When the band of the O-H stretch of weakly hydrogen-bonded OH bonded to Si (the lower in wavenumber of 2 such; one mode per cell) at the reacting site before the step O-H* + SiH2I2 → O-SiH2I* + HI on alpha-cristobalite SiO2 (101) surface carrying 4.9 × 10¹⁴ single silanols/cm² (1.6 nm² cell) is calculated with DFT (PBEsol) (remark: such values missed their lab check in r2SCAN+rVV10), the harmonic wavenumber is 3493 cm-1.